{"compound": "polar orthorhombic (Pca21) ZrO2 with Ca on 6.25% of the cation sites and compensating vacancies on 3.12% of the O sites", "system": "(001) film, in-plane biaxial strain 0%, a single quasi-random Zr30Ca2O62 configuration, best (lowest) unconstrained path found for reversing P in 32 f.u.", "method": "r2SCAN+rVV10", "remark": "the polar phase is strongly distorted", "V‡ per cation site [Å³]": 34.22, "calculated bandgap energy (at the transition state) [eV]": 3.8}
{"compound": "rs-ZnO with 12.5% Ga and 6.25% charge-compensating vacancies on the cation sites", "system": "zero pressure, one Zn39Ga6O48 SQS", "method": "r2SCAN+rVV10", "V/N_cation [Å³]": 19.04}
{"compound": "Lu-doped monoclinic HfO2 (P21/c) with Lu on 6.25% of cation sites and charge-compensating vacancies on 1.56% of O sites", "system": "lattice-matched to the polar phase's (111) plane under -2% biaxial strain, own minimum-energy orientation, cation disorder from a single Hf30Lu2O63 SQS", "method": "r2SCAN+rVV10", "remark": "the monoclinic phase is strongly distorted", "V/N_cation [Å³]": 34.28, "σin-plane, mean (+ tensile, − compressive) [GPa]": -2.9}
{"compound": "ZB BeO containing 50% magnesium (cation basis)", "system": "zero pressure, one Be24Mg24O48 SQS", "method": "r2SCAN+rVV10", "V/N_cation [Å³]": 18.18}
{"compound": "polar orthorhombic (Pca21) HfO2 with Eu on 12.5% of the cation sites and compensating vacancies on 3.12% of the O sites", "system": "stress-free, one quasi-random Hf28Eu4O62 cell, uniform polarization reversal with oxygen crossing the cation planes, through Pbcm", "method": "r2SCAN+rVV10", "remark": "4f levels left out", "V‡ per cation site [Å³]": 33.59, "calculated bandgap energy (at the transition state) [eV]": 3.8}
{"compound": "polar orthorhombic (Pca21) HfO2 with Y on 6.25% of the cation sites and compensating vacancies on 1.56% of the O sites", "system": "clamped to the polar phase's (111) plane at -2% biaxial strain, in its own lowest orientation, one quasi-random Hf30Y2O63 cell", "method": "r2SCAN+rVV10", "V/N_cation [Å³]": 32.78, "σin-plane, mean (+ tensile, − compressive) [GPa]": -8.0}
{"compound": "sphalerite-structure AlN:(Zn,Sn) with 4.17 at.% Zn and 4.17 at.% Sn relative to all cations", "system": "zero pressure, one Al44Zn2Sn2N48 SQS", "method": "r2SCAN+rVV10", "V/N_cation [Å³]": 21.25}
{"compound": "Co-substituted wurtzite ZnO (8.33% cation-site substitution)", "system": "zero pressure, one Zn44Co4O48 SQS", "method": "r2SCAN+rVV10", "V/N_cation [Å³]": 23.41, "c/a ratio": 1.611, "u_avg (wurtzite internal parameter)": 0.3797, "total spin moment of the supercell, FM-initialized [μ_B]": 12}
{"compound": "cation-codoped polar orthorhombic ZrO2 containing Sc (6.25% of cation sites) and W (3.12% of cation sites)", "system": "zero pressure, one Zr29Sc2WO64 SQS", "method": "r2SCAN+rVV10", "V/N_cation [Å³]": 33.73, "average polar anion displacement relative to the fluorite structure [Å]": 0.283}
{"compound": "wurtzite AlN co-doped with Zn (16.7% of cation sites) and Ti (16.7% of cation sites)", "system": "(0001)-oriented film at -1% epitaxial strain, biaxial, one Al32Zn8Ti8N48 special quasirandom structure, uniform switching through the hexagonal layered (h-BN-type) phase", "method": "r2SCAN+rVV10", "V‡ per cation site [Å³]": 19.41, "c/a ratio at the saddle point": 1.459, "calculated bandgap energy (at the transition state) [eV]": 0.7}
{"compound": "gallium and vanadium co-doped tetragonal-phase HfO2 (P42/nmc), at 9.38% and 9.38% of cation sites, respectively", "system": "zero pressure, one Hf26Ga3V3O64 SQS", "method": "r2SCAN+rVV10", "remark": "the tetragonal cell is distorted, and is tetragonal only on average", "V/N_cation [Å³]": 33.05}
{"compound": "Mg/Ge co-doped rocksalt GaN with 25% Mg and 25% Ge on the cation sites", "system": "zero pressure, one Ga24Mg12Ge12N48 SQS", "method": "r2SCAN+rVV10", "V/N_cation [Å³]": 18.82}
{"compound": "wurtzite AlN co-doped with Be (4.17% of cation sites) and Ti (4.17% of cation sites)", "system": "zero stress, one Al44Be2Ti2N48 SQS supercell, best unconstrained minimum-energy path found for switching 48 f.u.", "method": "r2SCAN+rVV10", "V‡ per cation site [Å³]": 21.05, "c/a ratio at the saddle point": 1.610, "calculated bandgap energy (at the transition state) [eV]": 2.9}
{"compound": "layered hexagonal (held flat) AlN with Ca on 12.5% of the cation sites and compensating vacancies on 4.17% of the N sites", "system": "stress-free, one quasi-random Al42Ca6N46 cell", "method": "r2SCAN+rVV10", "V/N_cation [Å³]": 20.81, "c/a ratio": 1.274}
{"compound": "polar orthorhombic (Pca21) ZrO2 with Lu on 6.25% of the cation sites and compensating vacancies on 1.56% of the O sites", "system": "Zr30Lu2O63 SQS (one configuration), (001) film strained biaxially by -2%, collective polarization reversal, anions crossing the cation planes, Pbcm-mediated", "method": "r2SCAN+rVV10", "V‡ per cation site [Å³]": 32.92, "calculated bandgap energy (at the transition state) [eV]": 3.3}
{"compound": "wurtzite ZnO co-doped with Na (25% of cation sites) and B (25% of cation sites)", "system": "zero pressure, one Zn24Na12B12O48 SQS", "method": "r2SCAN+rVV10", "V/N_cation [Å³]": 22.37, "c/a ratio": 1.612, "u_avg (wurtzite internal parameter)": 0.3793}
{"compound": "sphalerite-structure AlN:(Be,Zr) with 16.7 at.% Be and 16.7 at.% Zr relative to all cations", "system": "zero pressure, one Al32Be8Zr8N48 SQS", "method": "r2SCAN+rVV10", "V/N_cation [Å³]": 21.48}
{"compound": "polar orthorhombic (Pca21) HfO2 with Sn on 6.25% of the cation sites", "system": "(111) film at -2% biaxial strain, one quasi-random Hf30Sn2O64 cell, uniform polarization reversal through the tetragonal structure", "method": "r2SCAN+rVV10", "V‡ per cation site [Å³]": 33.21, "calculated bandgap energy (at the transition state) [eV]": 4.6}
{"compound": "orthorhombic antipolar Hf0.25Zr0.75O2 (space group No. 61, Pbca) containing magnesium on 3.12% of its cation sites and charge-balancing oxygen vacancies on 1.56% of its O sites", "system": "zero pressure, one Zr24Hf7MgO63 SQS", "method": "r2SCAN+rVV10", "V/N_cation [Å³]": 33.47}
{"compound": "antipolar orthorhombic (Pbca) ZrO2 with V on 3.12% of the cation sites and N on 1.56% of the anion sites", "system": "stress-free, one quasi-random Zr31VO63N cell", "method": "r2SCAN+rVV10", "V/N_cation [Å³]": 33.47}
{"compound": "orthorhombic antipolar ZrO2 (space group No. 61, Pbca) containing holmium on 18.8% of its cation sites and charge-balancing oxygen vacancies on 4.69% of its O sites", "system": "zero pressure, one Zr26Ho6O61 SQS", "method": "r2SCAN+rVV10", "remark": "the antipolar phase is strongly distorted; a more distorted form of the stress-free antipolar phase is lower", "V/N_cation [Å³]": 34.57}
{"compound": "Al-doped monoclinic ZrO2 (P21/c) with Al on 12.5% of cation sites and charge-compensating vacancies on 3.12% of O sites", "system": "lattice-matched to the polar phase's (001) plane under 0% biaxial strain, own minimum-energy orientation, cation disorder from a single Zr28Al4O62 SQS", "method": "r2SCAN+rVV10", "V/N_cation [Å³]": 34.12, "σin-plane, mean (+ tensile, − compressive) [GPa]": 0.7}
{"compound": "Hf0.5Zr0.5O2 (Pca2₁) doped with Sn at 6.25% of the cation sublattice", "system": "(001) film, in-plane biaxial strain -2%, a single quasi-random Hf15Zr15Sn2O64 configuration, best (lowest) unconstrained path found for reversing P in 32 f.u.", "method": "r2SCAN+rVV10", "V‡ per cation site [Å³]": 32.68, "calculated bandgap energy (at the transition state) [eV]": 4.4}
{"compound": "polar orthorhombic (Pca21) ZrO2 with Mg on 6.25% of the cation sites and Nb on 12.5% of the cation sites", "system": "stress-free, one quasi-random Zr26Nb4Mg2O64 cell, lowest unconstrained path found for polarization reversal in 32 formula units", "method": "r2SCAN+rVV10", "V‡ per cation site [Å³]": 33.43, "calculated bandgap energy (at the transition state) [eV]": 3.5}
{"compound": "non-polar orthorhombic HfO2 (space group Pbcn) co-doped with 3.12 cat.% Ba and 3.12 cat.% Mo", "system": "zero pressure, one Hf30BaMoO64 SQS", "method": "r2SCAN+rVV10", "V/N_cation [Å³]": 36.60}
{"compound": "polar orthorhombic (Pca21) Hf0.5Zr0.5O2 with Be on 3.12% of the cation sites and compensating vacancies on 1.56% of the O sites", "system": "uniform switching with polar-spacer interchange, (111) film, ε_biax = -2%, one quasirandom Zr16Hf15BeO63 cell", "method": "r2SCAN+rVV10", "V‡ per cation site [Å³]": 33.33, "calculated bandgap energy (at the transition state) [eV]": 4.5}
{"compound": "layered hexagonal (held flat) Al0.67Sc0.33N with Ca on 2.08% of the cation sites and Si on 2.08% of the cation sites", "system": "stress-free, one quasi-random Al30Sc16SiCaN48 cell", "method": "r2SCAN+rVV10", "V/N_cation [Å³]": 21.99, "c/a ratio": 1.243}
{"compound": "cubic (B1) Al0.67Sc0.33N with 4.17% cation-site Zn and 4.17% anion-site O substitution", "system": "zero pressure, one Al30Sc16Zn2N46O2 SQS", "method": "r2SCAN+rVV10", "V/N_cation [Å³]": 18.84}
{"compound": "ZrO2 (Pca2₁) doped with Sn at 6.25% of the cation sublattice", "system": "(111) film, +2% biaxial strain, Zr30Sn2O64 SQS cell, homogeneous polarization switching via the tetragonal phase", "method": "r2SCAN+rVV10", "V‡ per cation site [Å³]": 34.52, "calculated bandgap energy (at the transition state) [eV]": 4.3}
{"compound": "wurtzite AlN co-doped with Ca (16.7% of cation sites) and Si (16.7% of cation sites)", "system": "(0001) film, in-plane biaxial strain +1%, a single quasi-random Al32Ca8Si8N48 configuration, best (lowest) unconstrained path found for reversing P in 48 f.u.", "method": "r2SCAN+rVV10", "V‡ per cation site [Å³]": 22.52, "c/a ratio at the saddle point": 1.569, "calculated bandgap energy (at the transition state) [eV]": 2.9}
{"compound": "cation-codoped polar orthorhombic ZrO2 containing Y (9.38% of cation sites) and V (9.38% of cation sites)", "system": "zero stress, single Zr26Y3V3O64 SQS cell, homogeneous polarization switching with polar and spacer layers interchanged", "method": "r2SCAN+rVV10", "remark": "the polar phase is strongly distorted", "V‡ per cation site [Å³]": 34.37, "calculated bandgap energy (at the transition state) [eV]": 2.5}
{"compound": "cation-codoped polar orthorhombic HfO2 containing Mg (3.12% of cation sites) and Ta (6.25% of cation sites)", "system": "zero pressure, one Hf29Ta2MgO64 SQS", "method": "r2SCAN+rVV10", "V/N_cation [Å³]": 32.90, "average polar anion displacement relative to the fluorite structure [Å]": 0.283}